| Formula | Space group | Case | Functional | Hf displacement from the ideal lattice site [Å] |
|---|---|---|---|---|
| zinc blende Ge0.5Si0.5 | F-43m, no. 216 | hafnium dopant on a germanium site (Hf_Ge), ordered model, neutral, Hf relaxed off the site | r2SCAN | 0.77 |
| ZnInGaO4 | R3m | Hf on Zn's site, ordered model, charge +2 | r2SCAN | 0.05 |